According to HSE06, GaN (wurtzite), Ca content 12.5% and Ge content 12.5% of cation sites (0 GPa, Ga36Ca6Ge6N48 quasirandom supercell, single configuration, one polar domain) (remark: the same calculation in r2SCAN+rVV10 missed its lab check) has a d33 of 3.8 pm/V, a d31 of -1.8 pm/V, a d15 of -3.6 pm/V and a thin-film piezoelectric coefficient d33,f along c, substrate-clamped of 2.68 pm/V.

At the r²SCAN+rVV10 level, polar o-HfO2 with 6.25% of the cations replaced by Na and 4.69% of the O sites left vacant as compensation (no applied stress, random alloy modelled by one Hf30Na2O61 SQS, single-domain, axis convention: 1 the longest axis, 3 parallel to P on the fluorite-referenced branch) (remark: not checked against measurements; functionals disagree widely) shows a d33 of 0.4 pm/V and a thin-film piezoelectric coefficient d33,f along c, substrate-clamped of 0.27 pm/V.